Calculated properties

[PBEsol] CeAuSb2 (P4/nmm), (100) surface, 6.6 Å film: net magnetic moment = 0.1 μB/atom
[PW91] C11b tungsten disilicide, (001) facet, 3.9-Å-thick slab: density of states within about 0.2 eV of the Fermi level = 1.132 states/eV per atom
[PBE] MgS2Se2Zn3 (#156): lattice constant a = 3.989 Å, lattice constant c = 13.12 Å, density = 4.066 g/cm³, mean distance to the nearest neighbour = 2.427 Å, shortest distance between two atoms = 2.362 Å
[r²SCAN] MoW (#74), neutral antisite tungsten on the molybdenum sublattice, 36-atom simulation cell: mean outward shift of the defect site's first shell of neighbours = 0.002 Å, largest shift of a host atom = 0.002 Å
[PBE] Co6MoTa (#123), neutral missing molybdenum atom, 32-atom cell, μ_i = μ_i(pure element): formation energy = 2.9 eV
[PET-OMAD-S+D3(BJ) (machine-learned potential)] Al3GaO6 (Cm): volume = 10 Å³/atom
[LDA] GaBP2 (R3m), (11-20) surface, 7.1 Å film: electron affinity = 4.8 eV
[r2SCAN+SOC] Mg3Sn (P63/mmc), (0001) surface, 5.2 Å film: work function = 3.9 eV
[revPBE] HgMgS2 (#160), (11-20) facet, 4.1-Å-thick slab (remark: doubtful: it includes the strain energy of another functional's geometry): surface energy = 0.3 J/m2
[LDA] copper (Cu), neutral lattice vacancy, 27-atom simulation cell: density of states within about 0.4 eV of the Fermi level = 0.270 states/eV per atom
[PBEsol] CSi3 (#156), (11-20) facet, 5.1-Å-thick slab: work function = 5.2 eV
[PBE] C2WZr, film, in (11-20) orientation,, ca. 9 Å thick, in the ordered crystal's own setting, outermost W sites occupied by Ta: density of states within about 0.2 eV of the Fermi level = 0.494 states/eV per atom